Simulation summary

## orthorhombic Mo₄W₃Ta (Pmmm), fixed TaV₃Mo₄ cell
r2SCAN+SOC results
remark: doubtful
density of states within about 0.2 eV of the Fermi energy: 0.449 states/eV per atom

## tetragonal ZnAgAuPt (P4mm)
r2SCAN meta-GGA results
density of states within about 0.2 eV of the Fermi energy: 0.254 states/eV per atom
Fermi-surface average of v_F: 10.68 10⁵ m/s
intraband plasma frequency ω_p (isotropic average): 7.389 eV
in-plane Drude plasma frequency: 7.369 eV
ω_p ∥ c: 7.428 eV
directionally averaged resistivity–mean free path product: 10.51 10⁻¹⁶ Ω m²

## tetragonal NiCoLaAs₂ (I4̄m2), -1% strain applied along the [001] axis
r2SCAN meta-GGA results
remark: doubtful: it relaxed to a cell whose proportions differ from the given one's by over 8%
density of states within about 0.2 eV of the Fermi energy: 0.444 states/eV per atom
spin polarization near E_F: -0.06 %
largest atomic spin magnetic moment: 1.417 μ_B
ΔE vs. the undeformed cell: 0.291 meV/atom
σ_uniaxial (tensile > 0): -0.590 GPa

## orthorhombic GaZnBa (Imm2), fixed SrZnGa cell
r2SCAN+D3(BJ)+SOC results
density of states within about 0.2 eV of the Fermi energy: 0.582 states/eV per atom

## tetragonal ScY₃Mg₂ (P4/mmm), +3% [100] uniaxial strain, lateral dimensions fixed
DFT (PBEsol) results
density of states within about 0.2 eV of the Fermi energy: 1.495 states/eV per atom
ΔE vs. the undeformed cell: 4.520 meV/atom
σ_uniaxial (tensile > 0): 1.735 GPa

## rhombohedral Cr₂NbC₂ (R3̄m)
r2SCAN+SOC results
density of states within about 0.2 eV of the Fermi energy: 0.901 states/eV per atom

## WTaAl2 (Cmmm)
WC results
density of states within about 0.2 eV of the Fermi energy: 0.600 states/eV per atom
Fermi-surface average of v_F: 5.466 10⁵ m/s

## Hf3Zn2Ga (P-3m1)
HSE06 hybrid DFT results
density of states within about 0.2 eV of the Fermi energy: 0.464 states/eV per atom

## trigonal Cr₂VSiC₄ (P3m1)
TPSS results
density of states within about 0.2 eV of the Fermi energy: 0.373 states/eV per atom

## rhombohedral Mo₃V₂ (R3̄m)
HSE06 hybrid DFT results
density of states within about 0.2 eV of the Fermi energy: 0.473 states/eV per atom
polycrystalline shear modulus in the Voigt-Reuss-Hill approximation: 89.27 GPa
modulus of elasticity (Hill average): 239.9 GPa
stiffness matrix element C11: 385.6 GPa
stiffness matrix element C12: 175.8 GPa
stiffness matrix element C13: 225.1 GPa

## RhCu2 (Fd-3m)
LDA+SOC results
density of states within about 0.2 eV of the Fermi energy: 1.175 states/eV per atom
largest atomic spin magnetic moment: 0.436 μ_B
maximum absolute site-resolved orbital moment m_orb: 0.066 μ_B

## tetragonal P₂O₂Te (I4/mmm)
LDA (VWN) results
density of states within about 0.2 eV of the Fermi energy: 0.265 states/eV per atom

## monoclinic Ti₃TaC₂ (Pm), fixed HfTi₃C₂ cell
HSE06 hybrid DFT results
density of states within about 0.2 eV of the Fermi energy: 0.557 states/eV per atom

## α-VIr (Cmmm)
HISS+SOC results
density of states within about 0.2 eV of the Fermi energy: 0.100 states/eV per atom

## monoclinic GaInAsSb (P2₁/m), fixed InGaPSb cell
TM results
density of states within about 0.2 eV of the Fermi energy: 0.369 states/eV per atom

## hexagonal SnV₄B₂Se (P6̄m2)
DFT-LDA results
density of states within about 0.2 eV of the Fermi energy: 0.592 states/eV per atom

## trigonal VSn₂S₃Se₃ (P3m1), under 1 GPa
PBEsol+SOC results
density of states within about 0.2 eV of the Fermi energy: 0.355 states/eV per atom
largest atomic spin magnetic moment: 1.272 μ_B
maximum absolute site-resolved orbital moment m_orb: 0.024 μ_B

## orthorhombic Pd₂Nb (Immm), -1% (100) biaxial strain
DFT-LDA results
density of states within about 0.2 eV of the Fermi energy: 0.626 states/eV per atom
Fermi-surface average of v_F: 5.227 10⁵ m/s

## rhombohedral SnGe₆Pb (R3m)
HSE06 hybrid DFT results
density of states within about 0.2 eV of the Fermi energy: 0.130 states/eV per atom

## ScTa2Ga4 (I4/mmm)
r2SCAN meta-GGA results
density of states within about 0.2 eV of the Fermi energy: 0.352 states/eV per atom

## BaHfAu2Ga2 (P-6m2)
HSE03 results
density of states within about 0.2 eV of the Fermi energy: 0.415 states/eV per atom

## τ-MnAl (P4/mmm), +1% uniaxial strain along [100], other dimensions held
HISS results
density of states within about 0.2 eV of the Fermi energy: 0.309 states/eV per atom
spin polarization near E_F: -5.82 %
largest atomic spin magnetic moment: 4.354 μ_B
experimental value: unstrained MnAl (τ, P4/mmm): ordered moment = 1.94 μB (for Mn)

## ScPt2In (I-4m2)
HISS results
density of states within about 0.2 eV of the Fermi energy: 0.229 states/eV per atom
Fermi-surface average of v_F: 9.299 10⁵ m/s

## L12 InAg₃, +0.5% strain applied along the [111] axis
BEEF-vdW results
density of states within about 0.2 eV of the Fermi energy: 0.324 states/eV per atom
Fermi-surface average of v_F: 11.75 10⁵ m/s

## tetragonal Al₃Cu₂Nb (P4/mmm), fixed NbPd₂Al₃ cell
r2SCAN+SOC results
density of states within about 0.2 eV of the Fermi energy: 0.375 states/eV per atom

## tetragonal In₂AuTi (P4/mmm)
r2SCAN+rVV10 results
density of states within about 0.2 eV of the Fermi energy: 0.540 states/eV per atom
Fermi-surface average of v_F: 4.475 10⁵ m/s

## cubic AuNiMg₂ (Fm3̄m)
DFT (PBEsol) results
density of states within about 0.2 eV of the Fermi energy: 0.422 states/eV per atom
Fermi-surface average of v_F: 8.143 10⁵ m/s
polycrystalline shear modulus in the Voigt-Reuss-Hill approximation: 27.84 GPa
modulus of elasticity (Hill average): 76.18 GPa
stiffness matrix element C11: 103.6 GPa
stiffness matrix element C12: 92.53 GPa

## orthorhombic PtMo (Pmma), -0.8% (010) biaxial strain
DFT-LDA results
density of states within about 0.2 eV of the Fermi energy: 0.764 states/eV per atom
Fermi-surface average of v_F: 3.583 10⁵ m/s

## orthorhombic Ir₂WV (Cmmm)
DFT (PBEsol) results
density of states within about 0.2 eV of the Fermi energy: 0.788 states/eV per atom
Fermi-surface average of v_F: 4.831 10⁵ m/s
polycrystalline shear modulus in the Voigt-Reuss-Hill approximation: 169.4 GPa
modulus of elasticity (Hill average): 434.5 GPa
intraband plasma frequency ω_p (isotropic average): 6.962 eV
directionally averaged resistivity–mean free path product: 6.325 10⁻¹⁶ Ω m²

## L10 CuPd (P4/mmm)
TPSS results
density of states within about 0.2 eV of the Fermi energy: 0.931 states/eV per atom
Fermi-surface average of v_F: 3.115 10⁵ m/s

## Rh5Pt (P4/mmm)
r2SCAN meta-GGA results
density of states within about 0.2 eV of the Fermi energy: 1.348 states/eV per atom

## tetragonal Pd₂SrAs₂ (I4/mmm)
SCAN results
density of states within about 0.2 eV of the Fermi energy: 0.380 states/eV per atom